First-principles data

[HSE06] O16Sn7Zr [#1] (remark: doubtful: it includes the strain energy of another functional's geometry): energy of mixing from ZrO2 and SnO2 in the Pbca structure = 4.801 meV/atom
[PET-MAD-S 1.6 (machine-learned potential)] LaSi2 [#186]: formation energy = -0.53 eV/atom [experiment: LaSi2 (I41/amd): formation enthalpy -44.4 kcal/mol (298 K)]
[HSE06] Cd3S4Te2Zn3 [#156]: theoretical band gap = 1.31 eV
[PET-OMat-S (machine-learned potential)] CrFeNb6V4 [#12]: volume = 15.5 Å³/atom